When the band of the antisymmetric Hf-O stretch of OH bonded to two Hf (mixed with the antisymmetric Hf-N stretch of NH bonded to three Hf; one mode per cell) at the reacting site after the step N-H* + HfCl4 → N-HfCl3* + HCl on amine-functionalized monoclinic HfO$_{2}$(001) (3.8 bridging NH$_{2}$ per nm², 3.8 bridging OH per nm²) (1.1 nm² cell) is calculated with rev-vdW-DF2 (remark: the product may have lower forms), the mean length of the bonds involved in the stretch is 2.078 Å. When the band of the Si-O stretch of OH bonded to Si (mixed with the motion of the slab's own bonds; the 2nd highest in wavenumber of 3 such; 3 modes per cell) at the reacting site after the step O-H* + O-Ru(C5H5)* → (O)2Ru* + CpH (earlier: RuCp2 binds at O-H and loses Cp as CpH) on amorphous SiO$_{2}$ with a surface OH density of 4.1 nm⁻² (1.5 nm² cell) is calculated with GGA-PBEsol (remark: one small patch, and a learned potential made the glass; the product may have lower forms), the mean length of the bonds involved in the stretch is 1.631 Å. We ran GGA-PBEsol on the band of the Al-O stretch of OH bonded to two Al (one mode per cell) at the reacting site after the step O-H* + SiMe2(NMe2)2 → O-SiMe2(NMe2)* + HNMe2 on hydroxylated α-Al$_{2}$O$_{3}$(0001) surface with 15.3 bridging OH groups per nm² (1.4 nm² cell) (remark: the product may have lower forms) and found that its mean length of the bonds involved in the stretch is 1.822 Å. When the band of the C-C stretch of CH bonded to two C and Ru (mixed with the bend of CH bonded to two C and Ru; the 4th highest in wavenumber of 4 such; one mode per cell) at the reacting site after the step Ru(EtCp)2 → C14H17Ru* + H* (Ru(EtCp)2 dissociates at a C-H bond of an ethyl's CH3) on Ir(111), with a quarter layer of O in fcc hollows (2×2) (1.0 nm² cell) is calculated with r²SCAN+rVV10 (remark: the product may have lower forms), the mean length of the bonds involved in the stretch is 1.429 Å, the Cartesian interatomic force constant along the bond is 28.0 eV/Å² and the weight of the assigned motion in the band is 23 %. We ran r²SCAN+rVV10 on the band of the C-H stretch of CH bonded to two C and Ru (5 modes per cell) at the reacting site after the step RuCp2 → Ru(C5H5)* + C5H5* on pristine Ta(110) (1.2 nm² cell) (remark: the product may have lower forms) and found that its mean length of the bonds involved in the stretch is 1.081 Å and its Cartesian interatomic force constant along the bond is 33.8 eV/Å². When the band of the symmetric Hf-N stretch of N bonded to two C and Hf (mixed with the rock of CH3 bonded to N; symmetric N-C stretch of CH3 bonded to N; one mode per cell) at the reacting site after the step O-H* + Hf(NMe2)4 → O-Hf(NMe2)3* + HNMe2 on Si$_{0.5}$Ge$_{0.5}$(100) with OH at each dimer's Si site and H at its Ge site, arranged on alternate sides of the dimer row (1.2 nm² cell) is calculated with r²SCAN+rVV10 (remark: one random arrangement of the alloy; the product may have lower forms), the mean length of the bonds involved in the stretch is 2.017 Å, the Cartesian interatomic force constant along the bond is 19.5 eV/Å² and the weight of the assigned motion in the band is 50 %. When the band of the symmetric Hf-N stretch of N bonded to two C and Hf (mixed with the rock of CH3 bonded to N; symmetric N-C stretch of CH3 bonded to N; one mode per cell) at the reacting site after the step Si-H* + Hf(NMe2)4 → Si-Hf(NMe2)3* + HNMe2 on 4H-SiC(0001), with one H on each top Si atom (1.0 nm² cell) is calculated with r²SCAN+rVV10 (remark: the product may have lower forms), the mean length of the bonds involved in the stretch is 2.020 Å, the Cartesian interatomic force constant along the bond is 18.8 eV/Å² and the weight of the assigned motion in the band is 38 %. We ran r²SCAN+rVV10 on the band of the symmetric Si-C stretch of CH3 bonded to Si (one mode per cell) at the reacting site after the step O-H* + SiMe3(NMe2) → O-SiMe3* + HNMe2 on amorphous InGaZnO4 with 6.9 OH per nm² (1.2 nm² cell) (remark: one small patch, and a learned potential made the glass; the product may have lower forms) and found that its mean length of the bonds involved in the stretch is 1.870 Å, its Cartesian interatomic force constant along the bond is 14.5 eV/Å² and its weight of the assigned motion in the band is 76 %. We ran GGA-PBEsol on the band of the antisymmetric Si-H stretch of SiH3 bonded to Si (2 modes per cell) at the reacting site after the step SiH3CH3(g) → SiH3* + CH3* (at the two atoms of one dimer (bare Si and bare Si)) on otherwise H-covered Si(001)-2×1 (2.4 nm² cell) (remark: the product may have lower forms) and found that its mean length of the bonds involved in the stretch is 1.501 Å. When the band of the Si-N stretch of NH2 bonded to Hf and Si (one mode per cell) at the reacting site before the step N-Hf(NH2)(NEtMe)2* + NH3 → N-Hf(NH2)2(NEtMe)* + HNEtMe (earlier: Hf(NEtMe)4 binds at N-H and loses NEtMe as HNEtMe, then NH3 replaces the grafted group's NEtMe with NH2, releasing HNEtMe) on β-Si3N4(0001) with 6.0 NH2 and 6.0 NH per nm² (1.5 nm² cell) is calculated with GGA-PBEsol, the mean length of the bonds involved in the stretch is 1.764 Å. We ran r²SCAN+rVV10 on the band of the Hf-N stretch of N bonded to two C and Hf (mixed with the rock of CH3 bonded to N; symmetric N-C stretch of CH3 bonded to N; one mode per cell) at the reacting site after the step Hf(NMe2)4 → Hf(NMe2)3* + NMe2* on bare p(2x2) Ge(100) slab with buckled Ge–Ge dimers (1.3 nm² cell) (remark: the product may have lower forms) and found that its mean length of the bonds involved in the stretch is 1.996 Å, its Cartesian interatomic force constant along the bond is 20.1 eV/Å² and its weight of the assigned motion in the band is 44 %. We ran rev-vdW-DF2 on the band of the W-Cl stretch of Cl bonded to Rh and W (mixed with the Rh-Cl stretch of Cl bonded to Rh and W; one mode per cell) at the reacting site after the step WCl5 → WCl4* + Cl* on bare Rh(111) (1.0 nm² cell) (remark: the product may have lower forms) and found that its mean length of the bonds involved in the stretch is 2.394 Å. We ran rev-vdW-DF2 on the band of the antisymmetric N-C stretch of CH3 bonded to N (mixed with the rock of CH3 bonded to N; the 2nd highest in wavenumber of 3 such; one mode per cell) at the reacting site after the step Hf(NMe2)4 → Hf(NMe2)3* + NMe2* on AlN(10-10) (bare) (0.9 nm² cell) (remark: the product may have lower forms) and found that its mean length of the bonds involved in the stretch is 1.471 Å. We ran rev-vdW-DF2 on the band of the symmetric Mo-N stretch of NH2 bonded to two Mo (one mode per cell) at the reacting site after the step NH3 → NH2* + H* (NH3 dissociates at a bond to H) on Mo(110) with O occupying threefold hollows at half-monolayer coverage, (2×1) (1.1 nm² cell) (remark: the product may have lower forms) and found that its mean length of the bonds involved in the stretch is 2.168 Å. When the band of the O-H stretch of hydrogen-bonded OH bonded to two La and Mo (one mode per cell) at the reacting site after the step O-H* + MoO2Cl2 → O-MoO2Cl* + HCl on hexagonal La$_{2}$O$_{3}$(0001) hydroxylated to 10.0 OH groups per nm² (1.2 nm² cell) is calculated with GGA-PBEsol (remark: one of several forms of this termination; the product may have lower forms), the mean length of the bonds involved in the stretch is 0.998 Å. When the band of the symmetric Ni-Cl stretch of Cl bonded to three Ni (mixed with the motion of the slab's own bonds; one mode per cell) at the reacting site after the step MoO2Cl2 → MoO2Cl* + Cl* on pristine Ni(111) (0.8 nm² cell) is calculated with rev-vdW-DF2 (remark: the product may have lower forms), the mean length of the bonds involved in the stretch is 2.275 Å. When the band of the Mo-O stretch of O bonded to Mo and three Ti (mixed with the symmetric Ti-O stretch of O bonded to Mo and three Ti; one mode per cell) at the reacting site after the step O-H* + MoO2Cl2 → O-MoO2Cl* + HCl on TiN(111), with a full layer of O in the places of the next N, and H on one O in three (0.9 nm² cell) is calculated with r²SCAN+rVV10 (remark: an idealized termination; the product may have lower forms), the mean length of the bonds involved in the stretch is 1.911 Å, the Cartesian interatomic force constant along the bond is 13.4 eV/Å² and the weight of the assigned motion in the band is 64 %.